First-principles data

Compound; Symmetry; Case; Functional; Remark; Result
interstitial Cl in amorphous In-Ga-Zn-O with an In:Ga:Zn atomic ratio of 1:3:2; -; charge -1, as a chloride ion, with Cl bonded to Ga at 2.39 Å, Zn at 2.49 Å, Zn at 2.64 Å; DFT-r2SCAN; a learned potential made the glass; "ω_max of the defect (harmonic, host fixed) 273 1/cm; Bader charge on that Cl atom -0.67 e"
dissociative (e,2e) reaction of gas-phase HfOF leading to neutral HfO and the F⁺ ion; -; -; B2GP-PLYP-D3(BJ)//ωB97X-D3(BJ); not checked against measurements; 0 K thermochemical threshold energy 23.15 eV
aqueous oxidation of the Ge-Ge bond of GeH3-GeH3 (a cluster model of germanium) by peracetic acid; -; one-step oxidation, [etchant] = 1 M, 3 extra explicit H2O; r2SCAN-D4/SMD//B3LYP-D4; "this method missed its lab check; B3LYP-D4 and ωB97M-V disagree, so the saddle may be misplaced; ωB97M-V's barriers for Ge and SiGe are far above those from measured etch rates"; "Gibbs free energy barrier at 25 °C (largest rise from the reactants or any preceding minimum) 96.2 kJ/mol; log10 of the reaction rate per bond in 1/s from the Eyring equation at 25 °C with 1 M etchant -4.1"
B1-SrO/B1-BaO (001) superlattice; -; 3 and 1 cation planes in turn, stress-free, space group P4/mmm, pseudocubic axes a ≤ b, single domain at 0 K and fixed strain; DFT-PBEsol; not checked against measurements; "out-of-plane dielectric constant between fields of ±1 MV/cm 62.4; out-of-plane polarisation induced by a field of 1 MV/cm 5.44 μC/cm2; stored energy density at an out-of-plane field of 1 MV/cm 2.23 J/cm³"
GaN(101̄0) slab, initially bare, with F surface coverage of 2.0 atoms per square nanometre; -; reaction 1/2 F2(g) → F(surface), cell area 0.99 nm²; HSE06//r2SCAN+rVV10; not checked against measurements; integral reaction energy at this coverage, averaged from zero coverage -2.89 eV
clean alpha-Al₂O₃ (0001); -; ordered monolayer of the alcohol C8H18O (R-OH → RO* + H*, R = octyl, H* on a surface anion), molecular coverage 3.41 nm⁻², 2 per periodic cell; r2SCAN+rVV10 on rev-vdW-DF2 geometries; "not checked against measurements; protons moved, so the layer isn't quite the equation's product; a surface atom has sunk, which raises the work function, and another form may be as low"; monolayer formation energy per molecule from the uncoated substrate and the vapor (negative values favorable) -2.41 eV
SiC; F4̄3m, No. 216; coherent twin boundary with (111) as the twin plane, rotation-type twin, free-carrier density 2×10²⁰ e⁻/cm³; DFT-r2SCAN; not checked against measurements; planar fault energy 5.4 mJ/m²
monoclinic ZrO₂; P2₁/c, No. 14; interstitial hydrogen atom (Hᵢ), charge 0, spin 1/2, about C1 symmetry, nucleus: Zr with 7 O at 2.08 to 2.26 Å, 3.24 Å from the atom with the most spin; PBEsol on HSE06 geometries; this charge is never the stable one; site spin magnetisation (Voronoi-cell integration) 0.133 electrons
breaking of the Ge-Si bond in a cluster model of SiGe, Ge(SiH₃)(OH)₂-SiH₃, on reaction with F⁻ in the aqueous phase; -; 1 further explicit water, etchant at 1 mol/L, an alternative to the lowest path found, associative path; ωB97M-V/C-PCM//B3LYP-D4; "this method missed its lab check; with so few waters the separated reactants lie too high, so the etchant seems too reactive; ωB97M-V's barriers for Ge and SiGe are far above those from measured etch rates"; Gibbs free energy barrier at 25 °C (largest rise from the reactants or any preceding minimum) 101.7 kJ/mol
InGaZnO₄ (amorphous, quench rate = 3 K/ps); -; "Ga atom (with a share of the trapped electrons; neighbours O at 1.86, 1.88 and 2.18 Å; nearest metal Zn at 2.44 Å; 1.67 Å from the defect) at an O vacancy holding one H (charge -1; as H on metal; the missing O was bonded to 1 In, 1 Ga and 2 Zn; nearest metals Ga at 1.7 Å, Zn at 1.9 Å, In at 2.4 Å, Zn at 2.5 Å and Ga at 3.5 Å)"; LAK on r2SCAN geometries; "such values missed their lab check; a learned potential made the glass; it may ionize in a larger cell; metals trap two of the electrons, and in HSE06 such forms are almost never as stable as charge +1"; "C_Q (e²qQ/h) of ⁷¹Ga 33.3 MHz; EFG tensor asymmetry 0.61"
HfSiO₄; I4₁/amd, No. 141; vacant oxygen site (VO), total spin moment of 1 μB in the +1 charge state and 0 μB in the 0 charge state; HISS; one charge is never the lowest (negative U); "generalized coordinate change ΔQ, charge states +1/0 3.32 amu^½ Å; largest single-atom relaxation between charge states +1 and 0 0.25 angstrom"
aqueous cleavage of the B-O bond of [B(OH)F2-OSiH3]⁻ (a cluster model of borosilicate glass) by acid hydrolysis with H3O⁺; -; 3 extra explicit H2O, [etchant] = 1 M, dissociative mechanism; PBE0-D3(BJ)/SMD//B3LYP-D4; "this method missed its lab check; no saddle was found, so a constrained structure stands in for it"; Gibbs free energy change ΔG on going from the separated reactants to the second TS (B–O bond formation) at 25 °C 50.5 kJ/mol
amorphous WO₃, OH coverage 4.1 nm⁻² (native WOx model); -; aniline adsorbed, supercell area of 1.46 nm²; transition-state theory on optB88-vdW//r2SCAN+rVV10; "not checked against measurements; one patch of a glass that a learned potential made"; "Arrhenius parameter Ea of molecular desorption at 250 °C 1.09 eV; decadic logarithm of the molecular desorption rate constant in s⁻¹ at 150 °C 4.8; decadic logarithm of the molecular desorption rate constant in s⁻¹ at 250 °C 7.3; decadic logarithm of the molecular desorption rate constant in s⁻¹ at 350 °C 8.9; decadic logarithm of the molecular desorption rate constant in s⁻¹ at 450 °C 10.1"
wurtzite GaN with In on 8.33% of the cation sites; -; (0001) film at +1% biaxial strain, one quasi-random Ga44In4N48 cell; DFT (LDA); not checked against measurements; "κ⊥ (static, perpendicular to c, fixed strain) 10.33; ε∥(0) for E ∥ c at fixed strain 11.20"
AlMe2Cl adsorbed on bare CoSi2(111), ending in a Si-Co-Si trilayer; -; not dissociated, surface concentration 0.91E14 cm-2; rev-vdW-DF2; "not checked against measurements; counts from the monomer, though the vapour can be largely dimers; at best metastable, as a reacted form is lower in r2SCAN+rVV10"; E_ads (negative for stable adsorption) -1.17 eV
Pca21-phase ZrO₂ doped with 6.25% Al and 3.12% Ce (cation-site basis) and containing 1.56% compensating O vacancies (O-site basis); -; fully relaxed, single Zr₂₉Al₂CeO₆₃ SQS; r2SCAN+rVV10; not checked against measurements; "bulk modulus (Voigt–Reuss–Hill average) 200 GPa; GH 93 GPa"
Al3Sc; Pm-3m; Cu on Al's site; r2SCAN + defect scattering theory; not checked against measurements; dilute-limit defect resistivity per at.% 4.08 μΩ cm per at.%
PdCu₄; P4₂/m, No. 84; cell and coordinates from the r²SCAN meta-GGA; LAK; -; "resistivity–mean free path product for transport along a, constant-λ approximation 10.4 ×10⁻¹⁶ Ω m²; ρλ along the c axis at constant λ 8.57 ×10⁻¹⁶ Ω m²; ρ·λ (constant-MFP model, with ρ taken as 3/Tr σ) 9.71 ×10⁻¹⁶ Ω m²"
the gas-phase ion-pair formation e⁻ + HSCH2CH2SH → HSCHCH2SH⁺ (rearranged) + H⁻ + e⁻; -; parent molecule: 1,2-ethanedithiol; PBE0-D3(BJ)//ωB97X-D3(BJ); not checked against measurements; 0 K thermochemical threshold energy 10.08 eV
a-HfO₂ slab with 6.7 surface OH per nm²; -; "reaction [C4H9S]* + HfCp2Cl2 → Cl* + [C4H9S]Hf(C5H5)2Cl (HfCp2Cl2 = dichlorobis(cyclopentadienyl)hafnium) at a full inhibitor layer of butanethiol (bound by BuSH + OH* → C4H9S* + H2O; 3.3 per nm²), supercell area of 1.19 nm²"; ωB97M-V//r2SCAN+rVV10; "not checked against measurements; one patch of a glass that a learned potential made; the separated products may be too high"; energy of the separated products relative to the separated reactants 0.71 eV
gaseous SeHMe; -; name: hydrido(methyl)selenium; ωB97M-V without VV10//ωB97X-D3(BJ); not checked against measurements; orientationally averaged static electronic polarizability 6.51 Å³
bare W(110); -; "MoCl5 adsorbed on a full inhibitor layer of acetylacetone (enol) (bound by Hacac → C5H7O2* + ½ H2; 2.7 per nm²), 1.48 nm² cell"; transition-state theory on rev-vdW-DF2//r2SCAN+rVV10; "not checked against measurements; the inhibitors move aside, over an unknown barrier; with estimated vibrations"; "Arrhenius parameter Ea of molecular desorption at 400 °C 1.10 eV; decadic logarithm of the molecular desorption rate constant in s⁻¹ at 250 °C 8.0; decadic logarithm of the molecular desorption rate constant in s⁻¹ at 400 °C 10.4; decadic logarithm of the molecular desorption rate constant in s⁻¹ at 550 °C 11.9"
gaseous YEtCl2⁺; -; doublet, cation of: dichloro(ethyl)yttrium; ωB97X-D3(BJ); -; "centre-to-ligand Y–C distance 2.614 angstrom; centre-to-ligand Y–Cl distance 2.373 angstrom; smallest ∠(C–Y–Cl) 112 °; largest carbon–yttrium–chlorine bond angle 114 °; angle Cl-Y-Cl 120 °"
the reaction Ru(cyclo[C(CHCH3)CHCHCHCH])(EtCp)* → Ru(EtCp)* + cyclo[C(CHCH3)CHCHCHCH]* on Ru(10-11); -; -; r2SCAN+rVV10//rev-vdW-DF2; "the same calculation in rev-vdW-DF2 missed its lab check; close to its periodic image, so may depend on the cell's size; no saddle, and the path may rise further"; maximum energy along the proposed reaction path, relative to the adsorbed reactant 1.30 eV
Co/Ta(110) surface alloy with 0.25 ML Co in the top layer; -; -; RPBE; "the slab's magnetism may be an artefact; the added element's arrangement is assumed"; workfunction 4.25 eV
gas-phase reaction Si(SiMe3)(OMe)3 → Si(OMe)3 + SiMe3; -; -; r2SCAN-D4//PBE0-D3(BJ); -; bond strength as the dissociation enthalpy at T = 298 K 311.9 kJ/mol
the reaction acac* + NH3* → Hacac* + NH2* on Mo(111); -; Hacac: acetylacetone (enol), acac: acetylacetonate; optB88-vdW//rev-vdW-DF2; not checked against measurements; reaction energy for separately adsorbed reactants and products 0.40 eV
In-Zn-O in the amorphous phase (In:Zn at. ratio 1:3); -; "O atom (bonded to 2 In and 2 Zn; 3.10 Å from the defect) at an O vacancy (charge +2; the missing O was bonded to 1 In and 3 Zn; nearest metals Zn at 2.0 Å, Zn at 2.3 Å, In at 2.6 Å, Zn at 2.7 Å and Zn at 3.3 Å)"; HSE06 on r2SCAN geometries; "such values missed their lab check; a learned potential made the glass"; ¹⁷O quadrupole coupling constant (C_Q) 1.38 MHz
third transition state in the aqueous cleavage of the Si-O bond of SiF3-OSi(NH2)3 (a cluster model of silicon oxynitride) by F⁻; -; "3 further explicit waters, etchant at 1 mol/L, associative path; at this point: H transfer"; B3LYP-D4/C-PCM; -; "length of the Si–O bond to the leaving group 1.756 angstrom; imaginary-mode frequency νi (magnitude) 913 1/cm"
a-Si₃N₄ with an areal density of 4.3 per nm² for NH₂ and 4.3 per nm² for NH; -; "reaction N-H* + MoCl5 → N-MoCl4* + HCl at a full inhibitor layer of CF3C2H4SH (bound by CF3C2H4SH + NH2* → C3H4SF3* + NH3; 3.4 per nm²), 1.16 nm² slab cell, gas phase at 10 Pa"; transition-state theory on optB88-vdW//r2SCAN+rVV10; "not checked against measurements; from a constrained structure, not a true saddle; its edge-sharing tetrahedra may be unusually reactive; one patch of a glass that a learned potential made; the slab has a lower form; with estimated vibrations"; base-10 logarithm of the unimolecular rate constant from the adsorbed state in s⁻¹ at 400 °C 1.1
aqueous-phase oxidation of Ge(OH)₃-H at the Ge-H bond by the HO₂⁻ anion; -; stepwise oxidation mechanism, 3 additional explicit waters, etchant concentration 1 mol/L; ωB97M-V/SMD//B3LYP-D4; "this method missed its lab check; probably too high, as this functional overestimates saddles with a long O-O bond"; G(TS2) − G(separated reactants) at 25 °C (TS2: H–O formation, Ge–H and O–O cleavage) 93.3 kJ/mol
gaseous Zn(SH); -; name: (sulfanyl)zinc; ωB97M-V//ωB97X-D3(BJ); -; "Zn 4s contribution to the orbital occupied by the extra electron at the optimized anion geometry 54 %; S 3p contribution to the orbital occupied by the extra electron at the optimized anion geometry 36 %; fraction of the excess-electron orbital not spanned by the occupied free-atom shells at the anion equilibrium geometry 8 %; √⟨r²⟩ of the excess-electron orbital at the anion's equilibrium structure 2.3 angstrom"